DFT results

formula  symmetry  method  volume [Å³ per atom]
TaMgLaCaO₆  P2₁  r2SCAN+rVV10  12.2